Simulation summary

Crystal & Case & Functional & Remark & Harmonic frequency [cm^-1] \\
\hline
α-cristobalite SiO2(101) with 4.9 single silanols per nm² & band of the O-H stretch of OH bonded to Hf and Zn (one mode per cell) at the reacting site after the step Hf-O-H* + ZnEt2 → Hf-O-ZnEt* + C2H6 (earlier: HfCl4 binds at O-H and loses Cl as HCl, then H2O replaces the grafted group's Cl with OH, releasing HCl (three times)), 1.6 nm² cell & GGA-PBEsol & such values missed their lab check in r2SCAN+rVV10; another conformer than in r2SCAN+rVV10; the product may have lower forms & 3764 \\